Calculated properties

Q: What does MACE-MPA-0 (machine-learned potential) give for Lu2ZrInO in P4/mmm?
A: The VRH shear modulus G is 50.35 GPa, the E_VRH is 128.6 GPa, the elastic tensor component C11 is 141.2 GPa, the elastic tensor component C12 is 61.49 GPa, the elastic tensor component C13 is 74.62 GPa and the elastic tensor component C33 is 169.5 GPa.

Task: estimate the PET-OMAD-S (machine-learned potential) result for MgSe in R3m.
Answer: VRH shear modulus G 10.51 GPa, E_VRH 29.30 GPa, elastic tensor component C11 61.54 GPa, elastic tensor component C12 42.74 GPa, elastic tensor component C13 34.29 GPa and elastic tensor component C33 67.85 GPa